First-principles data

cubic Al1 Au2 Zr3 (Fd$\bar{3}$m, #227), r2SCAN-optimized geometry by HSE06 -> ballistic conductance per unit area across the (001) plane 0.232 ×10¹⁵ S/m², ballistic conductance per unit area across the (110) plane 0.228 ×10¹⁵ S/m², ballistic conductance per unit area across the (111) plane 0.228 ×10¹⁵ S/m²
tetragonal Pt8 Ti1 (I4/mmm, #139), r2SCAN-optimized geometry by PBEsol -> ballistic conductance per unit area across the (001) plane 1.05 ×10¹⁵ S/m², ballistic conductance per unit area across the (100) plane 0.972 ×10¹⁵ S/m², ballistic conductance per unit area across the (110) plane 0.965 ×10¹⁵ S/m², ballistic conductance per unit area across the (101) plane 1.04 ×10¹⁵ S/m², ballistic conductance per unit area across the (111) plane 1.04 ×10¹⁵ S/m²
D022-TiGa$_{3}$, r2SCAN-optimized geometry by HSE06 -> ballistic conductance per unit area across the (001) plane 0.491 ×10¹⁵ S/m², ballistic conductance per unit area across the (100) plane 0.540 ×10¹⁵ S/m², ballistic conductance per unit area across the (110) plane 0.498 ×10¹⁵ S/m², ballistic conductance per unit area across the (101) plane 0.543 ×10¹⁵ S/m², ballistic conductance per unit area across the (111) plane 0.502 ×10¹⁵ S/m²
L12 ZrIr3 (Pm-3m) by HSE06 (remark: not checked against measurements) -> ballistic conductance per unit area across the (001) plane 0.797 ×10¹⁵ S/m², ballistic conductance per unit area across the (110) plane 0.784 ×10¹⁵ S/m², ballistic conductance per unit area across the (111) plane 0.808 ×10¹⁵ S/m², ⟨G/A⟩ in the ballistic limit, averaged over all plane normals 0.797 ×10¹⁵ S/m²
orthorhombic Pd1 Sr1 Tl2 (Cmcm, #63), r2SCAN-optimized geometry with lattice parameters a < c < b by LAK -> ballistic conductance per unit area across the (111) plane 0.508 ×10¹⁵ S/m²
Ir2Si (Pnma), r2SCAN structure, axes b < a < c by PBEsol -> ballistic conductance per unit area across the (111) plane 0.447 ×10¹⁵ S/m²
orthorhombic B2 Os1 W2 (Pnnm, #58), at the r2SCAN equilibrium geometry, lattice constants ordered c < a < b by HSE06 -> ballistic conductance per unit area across the (111) plane 0.578 ×10¹⁵ S/m²
cubic In1 Ir1 Li2 (F$\bar{4}$3m, #216) by r2SCAN (remark: not checked against measurements) -> ballistic conductance per unit area across the (001) plane 0.663 ×10¹⁵ S/m², ballistic conductance per unit area across the (110) plane 0.640 ×10¹⁵ S/m², ballistic conductance per unit area across the (111) plane 0.635 ×10¹⁵ S/m², ⟨G/A⟩ in the ballistic limit, averaged over all plane normals 0.650 ×10¹⁵ S/m²
MoSi2-type Ti$_{2}$Pd (I4/mmm, #139), r2SCAN-optimized geometry by PBEsol -> ballistic conductance per unit area across the (001) plane 0.603 ×10¹⁵ S/m², ballistic conductance per unit area across the (100) plane 0.722 ×10¹⁵ S/m², ballistic conductance per unit area across the (110) plane 0.696 ×10¹⁵ S/m², ballistic conductance per unit area across the (101) plane 0.705 ×10¹⁵ S/m², ballistic conductance per unit area across the (111) plane 0.694 ×10¹⁵ S/m²
orthorhombic molybdenum digermanide (MoGe$_{2}$) (Pnma, #62), r2SCAN-relaxed structure, b < a < c by HSE06 (remark: its Fermi surface is small, so slight doping could change this greatly) -> ballistic conductance per unit area across the (111) plane 0.0417 ×10¹⁵ S/m²
CaCu4P2 (P42/mnm), r2SCAN structure by LAK -> ballistic conductance per unit area across the (001) plane 0.294 ×10¹⁵ S/m², ballistic conductance per unit area across the (100) plane 0.169 ×10¹⁵ S/m², ballistic conductance per unit area across the (110) plane 0.173 ×10¹⁵ S/m², ballistic conductance per unit area across the (101) plane 0.289 ×10¹⁵ S/m², ballistic conductance per unit area across the (111) plane 0.277 ×10¹⁵ S/m²
Al3Ni (Pnma) by PBEsol (remark: not checked against measurements) -> ballistic conductance per unit area across the (111) plane 0.501 ×10¹⁵ S/m², ⟨G/A⟩ in the ballistic limit, averaged over all plane normals 0.506 ×10¹⁵ S/m²
rhombohedral Ba1 Cu2 Ga1 (R$\bar{3}$m, #166), r2SCAN-optimized geometry by PBEsol -> ballistic conductance per unit area across the (0001) plane 0.229 ×10¹⁵ S/m², ballistic conductance per unit area across the (10$\bar{1}$0) plane 0.627 ×10¹⁵ S/m², ballistic conductance per unit area across the (11$\bar{2}$0) plane 0.605 ×10¹⁵ S/m², ballistic conductance per unit area across the (10$\bar{1}$1) plane 0.618 ×10¹⁵ S/m²
Zr5Pd9P7 (Amm2), r2SCAN structure, axes a < c < b by r²SCAN + spin-orbit coupling -> ballistic conductance per unit area across the (001) plane 0.146 ×10¹⁵ S/m², ballistic conductance per unit area across the (100) plane 0.129 ×10¹⁵ S/m², ballistic conductance per unit area across the (010) plane 0.0947 ×10¹⁵ S/m², ballistic conductance per unit area across the (110) plane 0.129 ×10¹⁵ S/m², ballistic conductance per unit area across the (101) plane 0.145 ×10¹⁵ S/m², ballistic conductance per unit area across the (011) plane 0.145 ×10¹⁵ S/m²
orthorhombic Pd1 Sr2 (Pnma, #62), r2SCAN-relaxed structure, b < a < c by LAK -> ballistic conductance per unit area across the (001) plane 0.197 ×10¹⁵ S/m², ballistic conductance per unit area across the (100) plane 0.175 ×10¹⁵ S/m², ballistic conductance per unit area across the (010) plane 0.155 ×10¹⁵ S/m², ballistic conductance per unit area across the (110) plane 0.165 ×10¹⁵ S/m², ballistic conductance per unit area across the (101) plane 0.187 ×10¹⁵ S/m², ballistic conductance per unit area across the (011) plane 0.168 ×10¹⁵ S/m²
orthorhombic Al2 Sn2 Sr3 (Immm, #71), relaxed using the r2SCAN functional, a the shortest axis and c the longest by HSE06 -> ballistic conductance per unit area across the (001) plane 0.0553 ×10¹⁵ S/m², ballistic conductance per unit area across the (100) plane 0.208 ×10¹⁵ S/m², ballistic conductance per unit area across the (010) plane 0.184 ×10¹⁵ S/m², ballistic conductance per unit area across the (110) plane 0.204 ×10¹⁵ S/m², ballistic conductance per unit area across the (101) plane 0.203 ×10¹⁵ S/m², ballistic conductance per unit area across the (011) plane 0.180 ×10¹⁵ S/m²
FeSi-type PdAl, r2SCAN-optimized geometry by r2SCAN -> ballistic conductance per unit area across the (001) plane 0.411 ×10¹⁵ S/m², ballistic conductance per unit area across the (110) plane 0.399 ×10¹⁵ S/m², ballistic conductance per unit area across the (111) plane 0.413 ×10¹⁵ S/m²
orthorhombic cobalt monoboride (CoB) (Pnma, #62), crystal structure from r²SCAN, cell edges b, c, a in order of increasing length by r2SCAN (remark: it has a gap, or nearly one, in some functional, so may be no metal) -> ballistic conductance per unit area across the (001) plane 0.0525 ×10¹⁵ S/m², ballistic conductance per unit area across the (100) plane 0.0552 ×10¹⁵ S/m², ballistic conductance per unit area across the (010) plane 0.0544 ×10¹⁵ S/m², ballistic conductance per unit area across the (110) plane 0.0543 ×10¹⁵ S/m², ballistic conductance per unit area across the (101) plane 0.0554 ×10¹⁵ S/m², ballistic conductance per unit area across the (011) plane 0.0564 ×10¹⁵ S/m²
Lu3Ir3Ga8 (Immm), r2SCAN structure, axes a < b < c by PBEsol -> ballistic conductance per unit area across the (001) plane 0.268 ×10¹⁵ S/m², ballistic conductance per unit area across the (100) plane 0.422 ×10¹⁵ S/m², ballistic conductance per unit area across the (010) plane 0.378 ×10¹⁵ S/m², ballistic conductance per unit area across the (110) plane 0.425 ×10¹⁵ S/m², ballistic conductance per unit area across the (101) plane 0.412 ×10¹⁵ S/m², ballistic conductance per unit area across the (011) plane 0.359 ×10¹⁵ S/m²
C14 MoBe$_{2}$, r2SCAN-optimized geometry by HSE06 -> ballistic conductance per unit area across the (0001) plane 0.539 ×10¹⁵ S/m², ballistic conductance per unit area across the (10$\bar{1}$0) plane 0.403 ×10¹⁵ S/m², ballistic conductance per unit area across the (11$\bar{2}$0) plane 0.415 ×10¹⁵ S/m², ballistic conductance per unit area across the (10$\bar{1}$1) plane 0.443 ×10¹⁵ S/m²
tetragonal Co1 Ga5 Lu1 (P4/mmm, #123), r2SCAN-optimized geometry by r²SCAN + spin-orbit coupling -> ballistic conductance per unit area across the (001) plane 0.333 ×10¹⁵ S/m², ballistic conductance per unit area across the (100) plane 0.476 ×10¹⁵ S/m², ballistic conductance per unit area across the (110) plane 0.515 ×10¹⁵ S/m², ballistic conductance per unit area across the (101) plane 0.458 ×10¹⁵ S/m², ballistic conductance per unit area across the (111) plane 0.490 ×10¹⁵ S/m²
cubic lutetium dodecaboride (LuB$_{12}$) (Fm$\bar{3}$m, #225), r2SCAN-optimized geometry by LAK -> ballistic conductance per unit area across the (001) plane 0.363 ×10¹⁵ S/m², ballistic conductance per unit area across the (110) plane 0.413 ×10¹⁵ S/m², ballistic conductance per unit area across the (111) plane 0.423 ×10¹⁵ S/m²
cubic Ca1 Sn3 (Pm$\bar{3}$m, #221), r2SCAN-optimized geometry by HSE06 (remark: the lattice has imaginary phonons at 295 K in one or more functionals) -> ballistic conductance per unit area across the (001) plane 0.370 ×10¹⁵ S/m², ballistic conductance per unit area across the (110) plane 0.380 ×10¹⁵ S/m², ballistic conductance per unit area across the (111) plane 0.379 ×10¹⁵ S/m²
YCuP2 (P4/nmm), r2SCAN structure by r²SCAN + spin-orbit coupling -> ballistic conductance per unit area across the (001) plane 0.0892 ×10¹⁵ S/m², ballistic conductance per unit area across the (100) plane 0.521 ×10¹⁵ S/m², ballistic conductance per unit area across the (110) plane 0.449 ×10¹⁵ S/m², ballistic conductance per unit area across the (101) plane 0.488 ×10¹⁵ S/m², ballistic conductance per unit area across the (111) plane 0.435 ×10¹⁵ S/m²
La3Ir2 (R-3), r2SCAN structure by HSE06 (remark: the structure isn't fully relaxed) -> ballistic conductance per unit area across the (0001) plane 0.237 ×10¹⁵ S/m², ballistic conductance per unit area across the (10$\bar{1}$0) plane 0.249 ×10¹⁵ S/m², ballistic conductance per unit area across the (11$\bar{2}$0) plane 0.248 ×10¹⁵ S/m², ballistic conductance per unit area across the (10$\bar{1}$1) plane 0.249 ×10¹⁵ S/m²
tetragonal Ge2 Ru2 Y1 (I4/mmm, #139), r2SCAN-optimized geometry by HSE06 -> ballistic conductance per unit area across the (001) plane 0.591 ×10¹⁵ S/m², ballistic conductance per unit area across the (100) plane 0.415 ×10¹⁵ S/m², ballistic conductance per unit area across the (110) plane 0.403 ×10¹⁵ S/m², ballistic conductance per unit area across the (101) plane 0.453 ×10¹⁵ S/m², ballistic conductance per unit area across the (111) plane 0.411 ×10¹⁵ S/m²
tetragonal Ge1 Te1 Zr1 (P4/nmm, #129), r2SCAN-optimized geometry by HSE06 -> ballistic conductance per unit area across the (001) plane 0.0721 ×10¹⁵ S/m², ballistic conductance per unit area across the (100) plane 0.297 ×10¹⁵ S/m², ballistic conductance per unit area across the (110) plane 0.275 ×10¹⁵ S/m², ballistic conductance per unit area across the (101) plane 0.282 ×10¹⁵ S/m², ballistic conductance per unit area across the (111) plane 0.267 ×10¹⁵ S/m²
hexagonal B1 Ni4 Y1 (P6/mmm, #191) by r²SCAN + spin-orbit coupling (remark: not checked against measurements) -> ballistic conductance per unit area across the (0001) plane 0.629 ×10¹⁵ S/m², ballistic conductance per unit area across the (10$\bar{1}$0) plane 0.329 ×10¹⁵ S/m², ballistic conductance per unit area across the (11$\bar{2}$0) plane 0.333 ×10¹⁵ S/m², ballistic conductance per unit area across the (10$\bar{1}$1) plane 0.478 ×10¹⁵ S/m², ⟨G/A⟩ in the ballistic limit, averaged over all plane normals 0.471 ×10¹⁵ S/m²
Ti2InC (P63/mmc), r2SCAN structure by PBEsol -> ballistic conductance per unit area across the (0001) plane 0.151 ×10¹⁵ S/m², ballistic conductance per unit area across the (10$\bar{1}$0) plane 0.462 ×10¹⁵ S/m², ballistic conductance per unit area across the (11$\bar{2}$0) plane 0.434 ×10¹⁵ S/m², ballistic conductance per unit area across the (10$\bar{1}$1) plane 0.456 ×10¹⁵ S/m²
ThCr2Si2-type SrPd$_{2}$Sb$_{2}$, r2SCAN-optimized geometry by PBEsol -> ballistic conductance per unit area across the (001) plane 0.578 ×10¹⁵ S/m², ballistic conductance per unit area across the (100) plane 0.433 ×10¹⁵ S/m², ballistic conductance per unit area across the (110) plane 0.427 ×10¹⁵ S/m², ballistic conductance per unit area across the (101) plane 0.460 ×10¹⁵ S/m², ballistic conductance per unit area across the (111) plane 0.444 ×10¹⁵ S/m²
orthorhombic Ni2 Sc3 Si3 (Cmcm, #63), relaxed using the r2SCAN functional, a the shortest axis and c the longest by HSE06 -> ballistic conductance per unit area across the (001) plane 0.190 ×10¹⁵ S/m², ballistic conductance per unit area across the (100) plane 0.295 ×10¹⁵ S/m², ballistic conductance per unit area across the (010) plane 0.288 ×10¹⁵ S/m², ballistic conductance per unit area across the (110) plane 0.294 ×10¹⁵ S/m², ballistic conductance per unit area across the (101) plane 0.286 ×10¹⁵ S/m², ballistic conductance per unit area across the (011) plane 0.255 ×10¹⁵ S/m²
tetragonal Cu4 Si6 Zr3 (I4/mmm, #139), r2SCAN-optimized geometry by PBEsol -> ballistic conductance per unit area across the (001) plane 0.171 ×10¹⁵ S/m², ballistic conductance per unit area across the (100) plane 0.367 ×10¹⁵ S/m², ballistic conductance per unit area across the (110) plane 0.340 ×10¹⁵ S/m², ballistic conductance per unit area across the (101) plane 0.365 ×10¹⁵ S/m², ballistic conductance per unit area across the (111) plane 0.340 ×10¹⁵ S/m²